Computed values

1. reaction TiI4* + SiH3* → TiI3* + SiH3I* on Si-terminated TiSi(210) (axes b < c < a): r²SCAN+rVV10//rev-vdW-DF2 (remark: the same calculation in rev-vdW-DF2 missed its lab check; close to its periodic image, so may depend on the cell's size) activation energy relative to the separately adsorbed reactants 0.49 eV
2. cubic AlAs (aluminum arsenide) (F-43m, cubic), (111) coherent twin boundary, rotation-type twin, compressed by 3% perpendicular to the fault plane, constant-stress enthalpy including the work term: r²SCAN (remark: not checked against measurements) planar fault energy 18.2 mJ/m²
3. one HCl molecule on free-standing monolayer h-BN with a six-atom hole (one ring) whose 6 rim atoms each carry one H: HSE06-D3(BJ) on r²SCAN+rVV10 geometries (remark: r2SCAN+rVV10 missed its lab check on the few such cases measured) adsorption energy E_ads in the physisorbed state (negative when bound) -0.215 eV
4. orthorhombic Rh2Si (Pnma, orthorhombic), silicon self-interstitial, mixed Si-Rh split interstitial at Rh site, most stable configuration found: PBEsol + dilute-defect thermodynamics with r²SCAN vibrations (remark: not checked against measurements) log10 of the equilibrium defect site fraction (per lattice site) at 400 °C, on-stoichiometry -26.9, log10 ceq (per lattice site) at 400 °C, Rh-rich by 0.2 at.% -32.8, log10 ceq (per lattice site) at 400 °C, Si-rich by 0.2 at.% -17.2
5. H interstitial in amorphous In-Ga-Zn-O (In:Ga:Zn = 2:1:1), N = 171 atoms, sample 5, EF − E_CBM = 0, with respect to ½H2: DD-PBE0 (remark: a learned potential made the glass; not checked against measurements; includes a lasting rearrangement of the glass) minimum formation energy across sites in the -1 charge state (O–H configuration with two electrons trapped nearby) -0.31 eV
6. Ru(CO)4⁺ formation from gas-phase RuH(CO)4 (e⁻ + RuH(CO)4 → Ru(CO)4⁺ + H + 2e⁻): ωB97M-V//ωB97X-D3(BJ) (remark: not checked against measurements) thermodynamic energy threshold E_thr at 0 K 9.57 eV
7. NaTaO3 (perovskite), (001) thin film at a biaxial misfit strain of -2%, Pnma symmetry, a ≤ b in pseudocubic notation: GGA-PBEsol (remark: not checked against measurements) cell parameter a 3.813 angstrom, unit-cell dimension b 3.813 angstrom, c-axis lattice constant 3.932 angstrom, formula-unit volume 57.16 Å3, mean angle subtended at a shared anion by adjacent octahedral cations 155.5 deg
8. gas-phase dissociative ionization e⁻ + HNsBu2 → CH3CH2CH(CH3)NH + CH3CHCH2CH3⁺ + 2 e⁻, parent molecule: di-sec-butylamine: r²SCAN-D4//ωB97X-D3(BJ) thermodynamic energy threshold E_thr at 0 K 10.26 eV
9. hexagonal Co (cobalt) (P63/mmc, hexagonal), (0001) cleavage through a layer of substitutional Ru on Co sites, Ru areal density 4.78 nm⁻², i.e. 1 per 4 in-plane primitive cells, uncharged cell, interlayer spacing 1.98 Å at the cut: r²SCAN on rescaled PBEsol geometries (remark: not checked against measurements) change in rigid work of separation per Ru atom relative to the pure crystal -0.13 eV, maximum traction under rigid separation (estimated at the PBEsol peak-traction opening) 33.7 GPa, estimated change in peak cohesive stress (σ_max − σ_max,pure)/σ_max,pure at the PBEsol peak-traction opening -2.8 %
10. single Li atom on freestanding pristine monolayer MoS2 in the 1H phase: HSE06+rVV10 on r²SCAN+rVV10 geometries (remark: not checked against measurements) permeation barrier across the sheet, referenced to the landing site 3.94 eV
11. V_O defect in the interface region of a-Al2O3 on a-InGa3Zn2O8, distance to interface 2 = 1.9 Å, in a-Al2O3, Al coordination number 2: HSE (remark: one site in one model) net magnetic moment (spin only) in charge state 0 0.00 μB, smallest Al-Al interatomic distance across the vacant site (charge state 0) 5.02 angstrom
12. the gas-phase dissociation HfMe(NMe2)2 → Hf(NMe2)2 + CH3: B2GP-PLYP-D3(BJ)//ωB97X-D3(BJ) (remark: not checked against measurements) D_0 2.91 eV
13. bare, unpassivated amorphous InGaZnO4, surface O atom (bonded to Zn and 2 Ga; 0.9 Å below the surface's top heavy atom): r²SCAN ΔSCF on r²SCAN+rVV10 geometries (remark: its lab check passed, but had no case like this; one small patch, and a learned potential made the glass) O 1s core ionization energy (vacuum-level reference, calibrated using one measured peak) 537.14 eV, XPS chemical shift of O 1s from the substrate component 1.10 eV, initial-state term of ΔEB(O 1s) relative to the substrate line 0.66 eV, O 1s final-state shift vs. the substrate line 0.44 eV
14. added hydrogen atom in amorphous Mo2C, mean of the supercells, without zero-point correction: PBEsol on rescaled r²SCAN geometries (remark: not checked against measurements; for H in metallic glasses such barriers are mostly above the measured ones; a learned potential made the glass) activation energy of permeability (per atom, from H2 gas) 0.45 eV, diffusion activation energy ED 0.75 eV
15. gas-phase dissociative ionization e⁻ + SH(OEt) → SH + OEt⁺ (rearranged) + 2 e⁻: CCSD(T)//ωB97X-D3(BJ) (remark: not checked against measurements) thermodynamic energy threshold E_thr at 0 K 8.86 eV
16. CuAu-ordered GaAlAs2, interstitial tungsten, ordered alloy: HSE (remark: a lower state may be missing; spin-orbit coupling matters here, and is left out; less sure for a partly filled d or f shell; a charge may not be stable; this method missed its lab check) ε(3+/2+) − Ev 0.02 eV, Ec − ε(3+/2+) 1.82 eV
17. AlN (aluminum nitride), germanium atom occupying an aluminum lattice site: r²SCAN (remark: this charge state isn't settled) germanium Bader net charge at a total defect charge of +1 2.06 e, germanium Bader net charge at a total defect charge of -1 0.99 e
18. gaseous POBr, name: bromooxophosphorus: ωB97X-D3(BJ) P–O separation 1.459 angstrom, P–Br separation 2.228 angstrom, ∠Br–P–O 109 deg
19. a free-standing (101) film of 7 cation layers cut from polar orthorhombic (Pca21) ZrO2, polar axis c, bare: one-shot HSE06 on r²SCAN+rVV10 orbitals and geometries (remark: not checked against measurements; it may have no barrier to the lower form; only metastable; the k-mesh can miss a band edge) IP of the P+ surface 5.89 eV, ionisation energy I of the surface with negative bound charge 7.32 eV, electron affinity of the positive polar surface 1.89 eV, P− surface electron affinity 3.31 eV, calculated Eg (counting any surface states) 4.01 eV
20. a-InGaZnO (In:Ga:Zn = 2:3:1), O atom (bonded to 3 Ga at 1.89 to 1.92 Å), non-defective cell, melt-quench realization 1: HSE06 on r²SCAN geometries (remark: such values missed their lab check; a learned potential made the glass) ¹⁷O quadrupolar coupling constant C_Q 6.03 MHz
21. clean Mo(110) surface, reaction MoCp2H2 → MoH(C5H5)2* + H* (MoCp2H2 = bis(cyclopentadienyl)dihydridomolybdenum), 1.12 nm² slab cell, gas phase at 10 Pa: transition-state theory on rev-vdW-DF2//r²SCAN+rVV10 (remark: this method missed its lab check on sticking probabilities; a lower path may exist; the adsorbed molecule has a nearly broken bond; the product isn't quite the equation's; the saddle may be that of another motion) log10 of the net turnover frequency in s⁻¹ at 150 °C, neglecting competing reactions 4.2, log10 of the net turnover frequency in s⁻¹ at 250 °C, neglecting competing reactions 4.2, log10 of the net turnover frequency in s⁻¹ at 350 °C, neglecting competing reactions 4.1, log10 of the net turnover frequency in s⁻¹ at 450 °C, neglecting competing reactions 4.1
22. a single Mo adatom on two layers of pseudomorphic Nb on W(110): RPBE (remark: not checked against measurements; the added element's arrangement is assumed) Ed (hopping, easiest direction) 0.237 eV
23. a-InGaZnO (In:Ga:Zn = 4:2:3), H atom (of a hydroxyl; nearest O at 0.976 and 2.22 Å; its O has In at 2.13 Å (which has 5 O), Zn at 2.16 Å (4 O), In at 2.22 Å (5 O)) at interstitial H (charge +1; as a hydroxyl; nearest metals In at 2.6 Å, In at 2.7 Å, Zn at 2.9 Å, In at 3.2 Å and In at 3.3 Å): HSE06 on r²SCAN geometries (remark: such values missed their lab check, which had only other elements; a learned potential made the glass) C_Q(²H) 0.270 MHz, quadrupolar asymmetry 0.04
24. zincblende SiGe (F-43m, cubic), phosphorus–vacancy defect pair (P_Ge–Vac_Si), an ordered alloy, charge -1, spin 1, about C3v symmetry, nucleus: P with 3 Si at 2.30 Å, part of the defect, 3.72 Å from the atom with the most spin: DD-PBE0 on HSE06 geometries (remark: the ground state is unsure; the isotropic part lacks core polarization) A_iso(³¹P) -7.53 MHz, dipolar ³¹P hyperfine coupling T (A∥ = A_iso + 2T) -0.20 MHz